Calculated properties

Q: What does PET-OMAD-S (machine-learned potential) give for trigonal ordered K<sub>0.5</sub>Na<sub>0.5</sub>Zn<sub>0.5</sub>Cd<sub>0.5</sub>Sb<sub>0.5</sub>As<sub>0.5</sub> (space group P3m1)?
A: The mean atomic volume is 27.1 A^3/atom.

Q: What does LDA give for rhombohedral CsIH<sub>6</sub> (space group R-3m)?
A: The calculated direct gap E<sub>g</sub>,dir is 1.559 eV.

Task: estimate the LDA (VWN) result for NiAs-type MgTe (space group P63/mmc).
Answer: harmonic average of the effective mass of holes over crystal directions 0.282 m_e

Q: What does evGW0@r2SCAN give for trigonal Na<sub>3</sub>LaAs<sub>2</sub> (space group P-3m1) (remark: doubtful: the result may have an error that comes from the set-up or the analysis)?
A: The strong-absorption onset (α = 10 μm⁻¹) is 2.627 eV, the R(589 nm) is 28.78 %, the RI at 589 nm is 3.315, the Im(ñ) at 589 nm is 0.000, the RI at 193 nm is 1.276 and the Im(ñ) at 193 nm is 2.372.

Q: What does r²SCAN give for Sr2NiPtO6 (space group P-3m1) (on the lattice of Ba2NiPtO6)?
A: The effective mass of electrons is 1.41 m_e.

Task: estimate the SevenNet-l3i5 (machine-learned potential) result for tetragonal Ag<sub>2</sub>CuGeSe<sub>4</sub> (space group I-4) (remark: without LO-TO splitting).
Answer: highest phonon wavenumber at q = 0 (without LO–TO splitting) 232 cm⁻¹

Q: What does r²SCAN give for monoclinic Ca<sub>2</sub>NbO<sub>3</sub> (space group C2/m) (remark: doubtful: the cells may be in different spin or electronic states, so their differences needn't come from the stated change)?
A: The mean atomic volume is 12.4 A^3/atom.

Q: What does WC give for tetragonal PbO<sub>2</sub> (lead(IV) oxide) (space group I4<sub>1</sub>/amd) (biaxial ε<sub>∥</sub> = +1%, (100) plane)?
A: The calculated E<sub>gap</sub> is 0.00 eV.
As measured, unstrained PbO2 (β, P42/mnm) has an optical gap of 1.7 eV.